First-principles data

Formula & Space group & Theory & Result \\
\hline
Li$_2$BaSiS$_4$ & I$\bar{4}$2m, tetragonal & r2SCAN & minimum silicon–sulfur bond distance d$_{min}$ 2.13 Å; minimum lithium–sulfur bond distance d$_{min}$ 2.53 Å; minimum barium–sulfur bond distance d$_{min}$ 3.18 Å \\
KHgP$_3$O$_9$ & P2$_1$2$_1$2$_1$, orthorhombic & r2SCAN & minimum phosphorus–oxygen bond distance d$_{min}$ 1.48 Å; minimum mercury–oxygen bond distance d$_{min}$ 2.29 Å; minimum potassium–oxygen bond distance d$_{min}$ 2.68 Å \\
Y$_8$IrAg$_2$ & C2/m, monoclinic & r2SCAN & minimum yttrium–silver bond distance d$_{min}$ 2.87 Å; minimum yttrium–iridium bond distance d$_{min}$ 2.89 Å \\
Mn3Ga2Al & Cmmm & r2SCAN & minimum manganese–gallium bond distance d$_{min}$ 2.66 Å; minimum manganese–aluminum bond distance d$_{min}$ 2.68 Å \\
ScZrSnC & P6$_3$mc, hexagonal & r2SCAN & minimum zirconium–carbon bond distance d$_{min}$ 2.30 Å; minimum scandium–carbon bond distance d$_{min}$ 2.31 Å; minimum zirconium–tin bond distance d$_{min}$ 3.11 Å \\
Au3P & Pmmn & r2SCAN & minimum gold–phosphorus bond distance d$_{min}$ 2.52 Å \\
C$_8$H$_{10}$BrNO & P$\bar{1}$, triclinic & r2SCAN+rVV10 & minimum hydrogen–nitrogen bond distance d$_{min}$ 1.03 Å; minimum carbon–hydrogen bond distance d$_{min}$ 1.08 Å; minimum carbon–oxygen bond distance d$_{min}$ 1.23 Å; smallest carbon–carbon separation d$_{min}$ 1.38 Å; minimum hydrogen–bromine bond distance d$_{min}$ 2.25 Å \\
BeSeO4·4H2O & Cmce & r2SCAN+rVV10 & minimum hydrogen–oxygen bond distance d$_{min}$ 0.99 Å; minimum beryllium–oxygen bond distance d$_{min}$ 1.60 Å; minimum selenium–oxygen bond distance d$_{min}$ 1.65 Å \\
Co2S3 & Pbcn & r2SCAN & minimum cobalt–sulfur bond distance d$_{min}$ 2.19 Å \\
Sc3Ag2Al & Cmmm & r2SCAN & minimum scandium–silver bond distance d$_{min}$ 2.87 Å; minimum scandium–aluminum bond distance d$_{min}$ 2.95 Å \\
SrFeAgP & P4/nmm & r2SCAN & minimum iron–phosphorus bond distance d$_{min}$ 2.31 Å; smallest silver–silver separation d$_{min}$ 2.73 Å; minimum strontium–phosphorus bond distance d$_{min}$ 3.14 Å \\
Y$_3$PtGa$_3$Si$_2$ & P$\bar{6}$2m, hexagonal & r2SCAN & minimum gallium–silicon bond distance d$_{min}$ 2.68 Å; minimum platinum–gallium bond distance d$_{min}$ 2.68 Å; minimum yttrium–platinum bond distance d$_{min}$ 2.87 Å \\
Zr$_4$FeAu & P4/mcc, tetragonal & r2SCAN & minimum zirconium–iron bond distance d$_{min}$ 2.69 Å; smallest gold–gold separation d$_{min}$ 2.86 Å \\
Fr$_2$PbPoSe & P2$_1$/m, monoclinic & r2SCAN+rVV10 & minimum lead–selenium bond distance d$_{min}$ 2.68 Å; minimum lead–polonium bond distance d$_{min}$ 3.19 Å; minimum francium–selenium bond distance d$_{min}$ 3.58 Å \\
Ba$_2$Be$_2$PuO$_6$ & R$\bar{3}$m, rhombohedral & r2SCAN & minimum beryllium–oxygen bond distance d$_{min}$ 1.54 Å; minimum plutonium–oxygen bond distance d$_{min}$ 2.23 Å; minimum barium–oxygen bond distance d$_{min}$ 2.88 Å \\
K$_2$NaV$_5$O$_{14}$·5H$_2$O & P$\bar{1}$, triclinic & r2SCAN & minimum oxygen–hydrogen bond distance d$_{min}$ 0.97 Å; minimum vanadium–oxygen bond distance d$_{min}$ 1.59 Å; minimum sodium–oxygen bond distance d$_{min}$ 2.31 Å; minimum potassium–oxygen bond distance d$_{min}$ 2.74 Å \\
KTlSrCl$_6$ & P$\bar{3}$1c, trigonal & r2SCAN+rVV10 & minimum thallium–chlorine bond distance d$_{min}$ 2.61 Å; minimum strontium–chlorine bond distance d$_{min}$ 2.89 Å; minimum potassium–chlorine bond distance d$_{min}$ 3.10 Å \\
Ra$_2$CeOsO$_6$ & Fm$\bar{3}$m, cubic & r2SCAN & minimum osmium–oxygen bond distance d$_{min}$ 2.00 Å; minimum cerium–oxygen bond distance d$_{min}$ 2.27 Å; minimum radium–oxygen bond distance d$_{min}$ 3.02 Å \\
RhInGa & Pnma, orthorhombic & r2SCAN & minimum rhodium–gallium bond distance d$_{min}$ 2.51 Å; minimum rhodium–indium bond distance d$_{min}$ 2.76 Å \\
Na$_5$GaO$_4$ & Pbca, orthorhombic & r2SCAN & minimum gallium–oxygen bond distance d$_{min}$ 1.85 Å; minimum sodium–oxygen bond distance d$_{min}$ 2.22 Å \\
ICl$_3$ & P$\bar{1}$, triclinic & r2SCAN+rVV10 & minimum iodine–chlorine bond distance d$_{min}$ 2.37 Å \\
Zr$_2$ZnGa & P4/mmm, tetragonal & r2SCAN & minimum zirconium–gallium bond distance d$_{min}$ 2.92 Å; minimum zirconium–zinc bond distance d$_{min}$ 2.92 Å \\
LaAgAuGe$_2$ & I$\bar{4}$m2, tetragonal & r2SCAN & smallest germanium–germanium separation d$_{min}$ 2.46 Å; minimum silver–germanium bond distance d$_{min}$ 2.64 Å; minimum gold–germanium bond distance d$_{min}$ 2.64 Å; minimum lanthanum–germanium bond distance d$_{min}$ 3.34 Å \\
Nd$_2$Sb & I4/mmm, tetragonal & r2SCAN+rVV10 & smallest neodymium–neodymium separation d$_{min}$ 3.21 Å; minimum neodymium–antimony bond distance d$_{min}$ 3.23 Å \\
Ca2TiPt4Si3 & P-4m2 & r2SCAN & minimum platinum–silicon bond distance d$_{min}$ 2.39 Å; minimum titanium–platinum bond distance d$_{min}$ 2.54 Å; minimum calcium–silicon bond distance d$_{min}$ 3.11 Å \\
Sr$_3$LaAs$_3$ & P2$_1$3, cubic & r2SCAN+rVV10 & minimum lanthanum–arsenic bond distance d$_{min}$ 3.00 Å; minimum strontium–arsenic bond distance d$_{min}$ 3.09 Å \\
SrHgF$_4$ & P4/mmm, tetragonal & r2SCAN & minimum mercury–fluorine bond distance d$_{min}$ 2.43 Å; minimum strontium–fluorine bond distance d$_{min}$ 2.48 Å \\
FeC6O3SCl2 & P-1 & r2SCAN+rVV10 & minimum carbon–oxygen bond distance d$_{min}$ 1.14 Å; smallest carbon–carbon separation d$_{min}$ 1.38 Å; minimum carbon–chlorine bond distance d$_{min}$ 1.71 Å; minimum iron–carbon bond distance d$_{min}$ 1.76 Å; minimum carbon–sulfur bond distance d$_{min}$ 1.77 Å \\
Ba2LaPdO6 & Fm-3m & r2SCAN & minimum palladium–oxygen bond distance d$_{min}$ 1.97 Å; minimum lanthanum–oxygen bond distance d$_{min}$ 2.31 Å; minimum barium–oxygen bond distance d$_{min}$ 3.03 Å \\
Li$_4$FeZrO$_6$ & C2, monoclinic & r2SCAN+U & minimum iron–oxygen bond distance d$_{min}$ 1.85 Å; minimum lithium–oxygen bond distance d$_{min}$ 2.03 Å; minimum zirconium–oxygen bond distance d$_{min}$ 2.05 Å \\
Li$_2$H$_4$TeO$_6$ & C2/c, monoclinic & r2SCAN+rVV10 & minimum hydrogen–oxygen bond distance d$_{min}$ 0.99 Å; minimum tellurium–oxygen bond distance d$_{min}$ 1.87 Å; minimum lithium–oxygen bond distance d$_{min}$ 2.07 Å \\
PbFeF$_5$ & C2/c, monoclinic & r2SCAN+U & minimum iron–fluorine bond distance d$_{min}$ 1.89 Å; minimum lead–fluorine bond distance d$_{min}$ 2.39 Å \\